Calculated properties

According to HSE06 on r²SCAN geometries, interstitial Cr at the Frank partial of interstitial type in Si (Fd-3m) (Burgers vector 1/3⟨111⟩, line along ⟨110⟩, fault plane (111), core structure: 5/7 ring, with every atom fourfold, one defect per 15.4 Å of line) (remark: not checked against measurements) has a stable q (core site, E_F − E_V = E_g/2) of 1 e, a most stable charge state in the bulk with the Fermi level at mid-gap of 1 e and a +1/0 charge-state transition energy at the dislocation core, referenced to the bulk valence band edge of 0.58 eV.